compound, symmetry, system, method, remark, "equilibrium activation energy Q for diffusion via Si vacancies in the Nb-rich limit, measured from its lowest-energy site [eV]", "activation energy for Si-vacancy-mediated diffusion at equilibrium under Si-rich conditions, referenced to the most stable site [eV]"
niobium disilicide, No. 180, "solute Mg atoms, Δμ_i ≤ 0 and vacancy E_f ≥ 0 as the only bounds on the rich limits, no limits from other compounds", PBEsol on r²SCAN geometries, the same calculation in r2SCAN missed its lab check, 2.57, 4.32